| Crystal | Symmetry | Theory | Volume [Å³/atom] |
|---|---|---|---|
| FeAg$_{5}$Si$_{2}$O$_{8}$ | C2, no. 5 | PBE+U | 14.3 |
| TiLaO$_{2}$Te | P4/mmm, no. 123 | GGA-PBE | 18.9 |